Calculated properties

According to transition-state theory on r2SCAN+rVV10, the reaction O-SiH(NMe2)2* → O-SiH(NMeCH2)* + HNMe2 (hydrogen transfer between ligands; following O-H* + SiH(NMe2)3 → O-SiH(NMe2)2* + HNMe2; the grafted Si is bonded to one O of the surface) on amorphous SiO$_{2}$ with 4.1 OH/nm² (1.45 nm² surface cell) (remark: not checked against measurements; one patch of a glass that a learned potential made; the products lie above the transition state) has a log10(k/s⁻¹) at 100 °C of -19.5, a log10(k/s⁻¹) at 200 °C of -12.5, a log10(k/s⁻¹) at 300 °C of -8.0 and a log10(k/s⁻¹) at 400 °C of -4.8. At the transition-state theory on rev-vdW-DF2//r2SCAN+rVV10 level, the etch step (*Si)GeH2Cl + HF(g) + H2O(g) → *SiH + GeH2ClF(g) + H2O(g) (HF breaking the last Ge-Si back bond, with H2O as the proton's relay) on Si(111) with every top Si atom bearing a single H (1.15 nm² surface cell) (remark: r2SCAN+rVV10 missed its lab check on barriers) shows a log10(k/s⁻¹) from the adsorbed state at 25 °C of -19.7, a log10(k/s⁻¹) from the adsorbed state at 250 °C of -6.6 and a log10(k/s⁻¹) from the adsorbed state at 600 °C of 0.3. According to transition-state theory on rev-vdW-DF2//r2SCAN+rVV10, the reaction NH3(g) → NH2* + H* (dissociative adsorption; NH2 goes to the Si atom and H to the Ge atom) at the two atoms of one dimer (bare Si and bare Ge) on unpassivated, adsorbate-free Si(001) surface, 2×1 (2.36 nm² surface cell) (remark: r2SCAN+rVV10 missed its lab check on barriers) has a log10(k/s⁻¹) from the adsorbed state at 800 °C of 8.0 and a log10(k/s⁻¹) from the adsorbed state at 1000 °C of 8.8.